| Formula | Symmetry | Functional | Result |
|---|---|---|---|
| Fe2O16P5 | P2/c | r²SCAN+U | average partial charge on iron by Bader partitioning 2.11 e; average partial charge on phosphorus by Bader partitioning 3.89 e; average partial charge on oxygen by Bader partitioning -1.48 e |
| GeKPuSe4 | P21 | r²SCAN+rVV10 | E_hull 0.0 meV per atom; energy of cohesion 4.00 eV atom⁻¹; calculated density 5.55 g/cm3; spin-orbit-corrected formation energy per atom -1.200 eV atom⁻¹ |
| BrFIPu | R3m | r²SCAN+rVV10 | valence-band hole effective mass within the ab plane 7.6 m₀; hole mass parallel to the c-axis 45 m₀ |
| Co2PdSe6 | C2/m | r²SCAN+rVV10 | Co 3d partial density of states at the Fermi level per eV per Co atom 0.46; Pd 4d partial density of states at the Fermi level per eV per Pd atom 0.13; Se 4p partial density of states at the Fermi level per eV per Se atom 0.30 |
| C10H8CoN2S2 | C2/c | r²SCAN+rVV10 | bulk-to-shear modulus ratio 1.99; longitudinal wave speed cL 3.85 km s⁻¹; shear wave velocity 2.11 km s⁻¹; average elastic wave velocity vm 2.36 km s⁻¹; Debye temperature 308 K; κ_min 0.87 W m⁻¹ K⁻¹ |
| Sc3P2Te | P-3m1 | DFT-r2SCAN | Im ε_inter at ħω = 3 eV 12; Im ε_inter at ħω = 5 eV 9.6 |
| Br3Cs8HI4 | R-3m | r²SCAN+rVV10 | average partial charge on cesium by Bader partitioning 0.82 e; average partial charge on hydrogen by Bader partitioning -0.79 e; average partial charge on iodine by Bader partitioning -0.81 e; average partial charge on bromine by Bader partitioning -0.84 e |
| CaCl6ErIn | P-31c | r²SCAN+rVV10 shifted to the HSE06 gap | refractive index n (λ → ∞) 1.79; optical permittivity ε_opt 3.21; n at 589 nm 1.84; birefringence Δn at long wavelengths 0.007; birefringence (λ = 589 nm) 0.005; Abbe number 24 |
| Ag4Al3Ca2Mg | P-4m2 | DFT-r2SCAN | mean Ca Bader volume 15.2 Å³; mean Mg Bader volume 7.6 Å³; mean Ag Bader volume 31.9 Å³; mean Al Bader volume 16.0 Å³ |
| BaAgRu2O8 | C2/m | DFT-r2SCAN | mean Ru spin moment together with the spin it induces in its surroundings 1.49 Bohr magnetons |
| Tl3ReClF6 | P4/mbm | DFT-r2SCAN | magnitude of the Cl quadrupole coupling constant 1.89 MHz; highest Cl NQR frequency 0.945 MHz |
| AuCa2ClO2 | R-3m | r²SCAN+SOC | SOC-induced valence-band spin splitting 0.00 meV; valence-band spin-splitting coefficient α 0.00 eV Å; conduction-band spin splitting Δc 0.00 meV; conduction-band spin-splitting constant α 0.00 eV Å |
| CsF4Ga | P4/mmm | DFT-r2SCAN | Ga–F nearest-neighbor distance 1.83 Å; Cs–F nearest-neighbor distance 3.08 Å |
| AlGa3Zr3 | C2/m | DFT-r2SCAN | maximum ρλ over the transport axes 31.7 ×10⁻¹⁶ Ω m² |
| C2H6KN4O4P | Fdd2 | r²SCAN+rVV10 | average partial charge on potassium by Bader partitioning 0.90 e; average partial charge on carbon by Bader partitioning 2.01 e; average partial charge on phosphorus by Bader partitioning 3.77 e; average partial charge on oxygen by Bader partitioning -1.42 e; average partial charge on nitrogen by Bader partitioning -1.49 e; average partial charge on hydrogen by Bader partitioning 0.49 e |
| Ba2Pd3Bi5 | Ibam | r²SCAN+rVV10 | zz component of the Ba electric-field-gradient tensor in its principal axis system -0.67 ×10²¹ V/m²; (Vxx − Vyy)/Vzz at the Ba site 0.69; magnitude of the Ba quadrupole coupling constant 3.84 MHz; highest Ba NQR frequency 2.07 MHz |
| Bi6GeZr10 | P-31m | DFT-r2SCAN | Zr 4d partial density of states at the Fermi level per eV per Zr atom 0.85; Ge 4s partial density of states at the Fermi level per eV per Ge atom 0.012; Ge 4p partial density of states at the Fermi level per eV per Ge atom 0.044; Bi 6s partial density of states at the Fermi level per eV per Bi atom 0.010; Bi 6p partial density of states at the Fermi level per eV per Bi atom 0.090 |
| Hg2InKS4 | I222 | r²SCAN+rVV10 shifted to the HSE06 gap | threshold energy for direct absorption of 1 per micrometer 2.98 eV; calculated absorption onset energy minus bandgap 0.38 eV; threshold energy for direct absorption of 10 per micrometer 3.79 eV; absorption coefficient at 589 nm from direct transitions 0.00 per μm; ideal solar cell efficiency η (thickness L = 0.5 μm, direct absorption) 4.2 % |
| BaK2O4Th | P2/m | r²SCAN shifted to the HSE06 gap | refractive index n (λ → ∞) 1.81; optical permittivity ε_opt 3.29; n at 589 nm 1.85; birefringence Δn at long wavelengths 0.096; birefringence (λ = 589 nm) 0.105; Abbe number 36 |
| Ga4La2Sr | Immm | DFT-r2SCAN | occupation n_5d per La atom 2.0; mean energy of the filled lanthanum 5d states measured from the Fermi level -1.44 eV; occupation n_4f per La atom 0.1; mean energy of the filled lanthanum 4f states measured from the Fermi level -1.01 eV; occupation n_4s per Ga atom 1.1; mean energy of the filled gallium 4s states measured from the Fermi level -6.11 eV |
| InPt4Rh4 | I4/mmm | DFT-r2SCAN | formation energy per atom -0.13 eV atom⁻¹ |
| C24H48N2O2 | P-1 | r²SCAN+rVV10 | occupation n_2p per C atom 3.0; occupied C 2p band center relative to the valence band maximum -4.88 eV; occupation n_1s per H atom 0.7; occupied H 1s band center relative to the valence band maximum -5.21 eV; occupation n_2p per O atom 4.5; occupied O 2p band center relative to the valence band maximum -3.89 eV |
| As3NaPd4 | Imm2 | DFT-r2SCAN | Pd 4d partial density of states at the Fermi level per eV per Pd atom 0.31; As 4s partial density of states at the Fermi level per eV per As atom 0.042; As 4p partial density of states at the Fermi level per eV per As atom 0.61 |
| AgCl5LaRb | C2/c | r²SCAN+rVV10 | hole effective mass at 3° from the normal to the bc plane 4.8 m₀; hole effective mass along the b axis 9.6 m₀; hole effective mass at 3° from the c axis 11 m₀ |